HfS$_{3}$Se$_{3}$TiZr (Cm) was studied in PET-MAD-S 1.6 (machine-learned potential) (remark: doubtful: it includes the strain energy of another functional's geometry), where its formation enthalpy equals -1.59 eV atom⁻¹.